DFT results

gas-phase dissociative ionization e⁻ + Zr(NMe2)(OH)2 → Zr(NMe2)(OH) + OH⁺ + 2 e⁻ by PBE0-D3(BJ)//ωB97X-D3(BJ) (remark: not checked against measurements; a ground state's spin is unsure) → thermochemical threshold E_th(0 K) 18.57 eV
gas-phase dissociative electron attachment e⁻ + Ta(NEt)F3 → Ta(NEt)F2⁻ + F by ωB97M-V//ωB97X-D3(BJ) (remark: not checked against measurements) → thermochemical threshold E_th(0 K) 5.07 eV
gas-phase DEA pathway from Sn(OH)₃ to the fragment anion OH⁻ and its neutral counterpart Sn(OH)₂ by PBE0-D3(BJ)//ωB97X-D3(BJ) (remark: not checked against measurements) → thermochemical threshold E_th(0 K) 0.20 eV
gas-phase ion-pair formation e⁻ + GeH2(SMe2) → GeH2⁻ + Me2S⁺ + e⁻ by B2GP-PLYP-D3(BJ)//ωB97X-D3(BJ) (remark: not checked against measurements) → thermochemical threshold E_th(0 K) 8.52 eV
Al atom loss on electron ionization of gas-phase Al(OAc) (giving rearranged OAc⁺ + 2e⁻) by ωB97M-V//ωB97X-D3(BJ) (remark: not checked against measurements) → thermochemical threshold E_th(0 K) 13.12 eV
NSi₂H₆⁺ (rearranged structure) + SnCl₃⁻ ion-pair channel of electron collisions with SnCl₃(NSi₂H₆) in the gas phase by B2GP-PLYP-D3(BJ)//ωB97X-D3(BJ) (remark: not checked against measurements) → thermochemical threshold E_th(0 K) 5.01 eV
gas-phase dissociative electron attachment e⁻ + SiF(OMe)2 → SiF(OMe) + OCH3⁻ by r2SCAN-D4//ωB97X-D3(BJ) (remark: not checked against measurements) → thermochemical threshold E_th(0 K) 1.50 eV
reaction CF₂Cl(g) + e⁻ → CF₂⁺(g) + Cl⁻(g) + e⁻ by CCSD(T)//ωB97X-D3(BJ) (remark: not checked against measurements) → thermochemical threshold E_th(0 K) 9.86 eV
gas-phase dissociative ionization e⁻ + InH2(OiPr) → InH2 + OiPr⁺ (rearranged) + 2 e⁻ by PBE0-D3(BJ)//ωB97X-D3(BJ) (remark: not checked against measurements) → thermochemical threshold E_th(0 K) 8.86 eV
gas-phase dissociative electron attachment e⁻ + ZnCl2(OMe2) → ZnCl(OMe2)⁻ (as loosely held pieces) + Cl by r2SCAN-D4//ωB97X-D3(BJ) (remark: not checked against measurements) → thermochemical threshold E_th(0 K) 2.80 eV
gas-phase ion-pair formation e⁻ + MoOCl(OiPr) → MoO(OiPr)⁺ + Cl⁻ + e⁻ by PBE0-D3(BJ)//ωB97X-D3(BJ) (remark: not checked against measurements) → thermochemical threshold E_th(0 K) 8.32 eV
gas-phase dissociative electron attachment e⁻ + AlBr3(PMe3) → AlBr3⁻ + PMe3 by ωB97M-V//ωB97X-D3(BJ) (remark: not checked against measurements) → thermochemical threshold E_th(0 K) 0.12 eV
the gas-phase ion-pair formation e⁻ + TiCl4(OMe2) → TiCl4⁻ + Me2O⁺ + e⁻ by B2GP-PLYP-D3(BJ)//ωB97X-D3(BJ) (remark: not checked against measurements) → thermochemical threshold E_th(0 K) 7.62 eV
Cl-loss channel forming AsCl₂⁻ in DEA to gaseous AsCl₃ by r2SCAN-D4//ωB97X-D3(BJ) (remark: not checked against measurements; a ground state's spin is unsure) → thermochemical threshold E_th(0 K) 1.56 eV
dissociative (e,2e) reaction of gas-phase AlCl(OH) leading to neutral Al(OH) and the Cl⁺ ion by r2SCAN-D4//ωB97X-D3(BJ) (remark: not checked against measurements) → thermochemical threshold E_th(0 K) 16.34 eV
reaction RuF₂(OH)(g) + e⁻ → RuF(OH)⁺(g) + F⁻(g) + e⁻ by ωB97M-V//ωB97X-D3(BJ) (remark: not checked against measurements; a ground state's spin is unsure) → thermochemical threshold E_th(0 K) 9.64 eV
gas-phase dissociative ionization e⁻ + Mo(MeCp)(CO)2(NO) → Mo(MeCp)(CO)(NO) + CO⁺ + 2 e⁻ by PBE0-D3(BJ)//ωB97X-D3(BJ) (remark: not checked against measurements) → thermochemical threshold E_th(0 K) 16.31 eV
reaction CHBr₂(g) + e⁻ → CBr₂⁺(g) + H⁻(g) + e⁻ by PBE0-D3(BJ)//ωB97X-D3(BJ) (remark: not checked against measurements) → thermochemical threshold E_th(0 K) 11.86 eV
the gas-phase dissociative ionization e⁻ + ScO(OH) → Sc(OH)⁺ + O + 2 e⁻ by r2SCAN-D4//ωB97X-D3(BJ) (remark: not checked against measurements) → thermochemical threshold E_th(0 K) 13.08 eV
CH₂⁺ + CH₂ + 2e⁻ channel in electron ionization of gaseous C₂H₄, parent molecule: ethylene by B2GP-PLYP-D3(BJ)//ωB97X-D3(BJ) (remark: this method's mean absolute error is over its lab check's limit) → thermochemical threshold E_th(0 K) 17.58 eV
gas-phase ion-pair formation e⁻ + CuF(vtms) → Cu(vtms)⁺ (rearranged) + F⁻ + e⁻, vtms: vinyltrimethylsilane by PBE0-D3(BJ)//ωB97X-D3(BJ) (remark: not checked against measurements) → thermochemical threshold E_th(0 K) 7.79 eV
the gas-phase dissociative ionization e⁻ + GaF2 → GaF⁺ + F + 2 e⁻ by r2SCAN-D4//ωB97X-D3(BJ) (remark: not checked against measurements) → thermochemical threshold E_th(0 K) 13.58 eV
gas-phase dissociative electron attachment e⁻ + GaCpCl2 → GaCpCl + Cl⁻ by r2SCAN-D4//ωB97X-D3(BJ) (remark: not checked against measurements) → thermochemical threshold E_th(0 K) 0.56 eV
gas-phase dissociative electron attachment e⁻ + Hguan → CH3CHNHC(N(CH3)2)NCH(CH3)2 + CH3⁻, parent molecule: N,N'-diisopropyl-N'',N''-dimethylguanidine by r2SCAN-D4//ωB97X-D3(BJ) (remark: not checked against measurements) → thermochemical threshold E_th(0 K) 3.22 eV